Simulation summary

Compound & System & Theory & Remark & Quadrupole coupling C_Q of ¹⁷O [MHz] \\
\hline
amorphous InGaZnO4 of low density (5.24 g/cm³) & O atom (bonded to 2 In and 1 Ga; 3.71 Å from the defect) at an O vacancy holding one H (charge +1; as H on metal; the missing O was bonded to 2 In and 2 Zn; nearest metals In at 2.2 Å, Zn at 2.3 Å, Zn at 3.2 Å, In at 3.3 Å and Ga at 3.5 Å) & LAK on r2SCAN geometries & such values missed their lab check; a learned potential made the glass; includes a lasting rearrangement of the glass & 4.68 \\